We ran DFT-HSE06 on the point defect Bi(Hf) in monoclinic HfO2 (P2_1/c) (charge 0, spin 1/2, about C1 symmetry, nucleus: O with 2 Hf at 2.02 to 2.12 Å and 1 Bi at 2.12 Å, 2.12 Å from the atom with the most spin) (remark: this charge is never the stable one) and found that its principal ¹⁷O hyperfine value (smallest in size) is -23.1 MHz, its principal ¹⁷O hyperfine value (middle in size) is -23.4 MHz, its principal ¹⁷O hyperfine value (largest in size) is -81.2 MHz and its core-polarization part of the isotropic ¹⁷O hyperfine coupling is 15.9 MHz.

When the Si(Al)–C(O) pair in alpha-Al2O3 (charge +2, spin 1/2, about C1 symmetry, nucleus: O with 4 Al at 1.86 to 2.12 Å, 2.53 Å from the atom with the most spin) is calculated with DFT-HSE06, the principal ¹⁷O hyperfine value (smallest in size) is -14.0 MHz, the principal ¹⁷O hyperfine value (middle in size) is -14.1 MHz, the principal ¹⁷O hyperfine value (largest in size) is -40.8 MHz and the core-polarization part of the isotropic ¹⁷O hyperfine coupling is 6.88 MHz.